DFT results

gas-phase reaction Ti(NMe2)(OMe)3 → Ti(OMe)3 + NMe2; ωB97M-V//PBE0-D3(BJ) (remark: not checked against measurements; unsure, as CCSD(T) disagrees); Gibbs energy of reaction at 700 K and 1 bar 137 kJ/mol